With DFT-r2SCAN, we obtain for interstitial Pd in MgZn3Se4 (space group P-43m) (an ordered alloy) a distance from the Pd atom to its nearest neighbour, Zn (charge +1) of 2.62 Å.